Formula & Symmetry & Method & Maximum ρλ over the transport axes [×10⁻¹⁶ Ω m²] & Transport spin polarization [%] \\
\hline
La$_5$Rh$_{15}$B$_4$ & P4/mmm & r2SCAN & 30.3 & -9 \\
La$_6$Ge$_2$C & P2$_1$/c & r2SCAN & 98.7 & 51 \\